Calculated properties

Q: What does r2SCAN ΔSCF on r2SCAN+rVV10 geometries give for a C atom (in C8H21N2Sn; bonded to 3 H and N; one of 4 alike) of the adsorbed product of the step O-H* + Sn(tBu)(NMe2)3 → O-Sn(tBu)(NMe2)2* + HNMe2 on hydroxylated wurtzite ZnO(0001) (5.6 bridging OH/nm²) (coverage 0.92 per nm²) (remark: its lab check passed, but had no case like this; the slab has an unscreened polarization field; the slab's own field lowers the top's lines by roughly 0.2 eV against the substrate's; the product may have lower forms)?
A: The E$_B$(C 1s) (adsorbate-free surface E$_{vac}$ = 0, calibrated to one experimental line) is 288.54 eV.

Q: What does HSE06 hybrid DFT give for H interstitial in amorphous In-Ge-O (In:Ge = 5:1) (155-atom sample no. 2) (remark: a learned potential made the glass; not checked against measurements; the RPA puts such levels lower in energy; corrected for the glass's own relaxation)?
A: The charge transition level ε(+1/-1) below the CBM using the lowest-energy site of each charge state (-1 state restricted to the hydride) is -1.52 eV and the energy separation E$_C$ − E$_T$ for the +1/-1 transition between the lowest-energy sites of the two charge states is -0.96 eV.

Q: What does r2SCAN meta-GGA give for the Zr$_{Mg}$ defect in B1 magnesium monoxide (net spin 1 μB at charge +1 and 2 μB at charge 0) (remark: such values missed their lab check)?
A: The reorganization energy in charge state +1, from the optimized geometry of charge state 0 is 1.20 eV, the Huang–Rhys factor S for relaxation in charge state +1 from the geometry of charge state 0 is 15, the 1D effective phonon energy ħΩ, charge +1, +1/0 CCD is 76 meV, the 1D effective phonon energy ħΩ, charge 0, +1/0 CCD is 75 meV and the full width at half maximum of the emission band at 0 K for hole capture at charge 0 is 0.69 eV.

Q: What does GGA-PBEsol give for the band of the O-C stretch of CH bonded to two C and O (mixed with the Si-O stretch of OH bonded to Si; the lower in wavenumber of 2 such; one mode per cell) at the reacting site after the step O-SiMe3* + [AlMe2(OiPr)]2 → O-Al2Me3(OiPr)2* + SiMe4 (earlier: SiMe3(NMe2) binds at O-H and loses NMe2 as HNMe2) on hydroxylated α-cristobalite SiO$_2$(101) (single silanols, 4.9 OH/nm²) (1.6 nm² cell) (remark: the product may have lower forms)?
A: The d$_{avg}$ of the bonds involved in the stretching mode is 1.448 angstrom.